First-principles data

Compound; Space group; System; Method; Result
HfGa2-type TiAl2; -; (001)-oriented surface, outermost layer Al, subsurface Ti; r2SCAN; γ_surf 1.72 J m⁻²
caesium silver bismuth bromide double perovskite; -; (110)-oriented surface, outermost layer a half-occupied layer of Br, subsurface Cs2AgBiBr2; r²SCAN+rVV10; direction-averaged surface stress (tensile positive) 0.2 N/m
YbPd2Ge2; I4/mmm; (101) surface, ending in Pd over Ge; r2SCAN; workfunction 4.78 eV
BiSnSbO6; P-31c; Bi vacancy, in the growth that favours it most; r²SCAN with HSE06 band edges; midgap formation energy 2.98 eV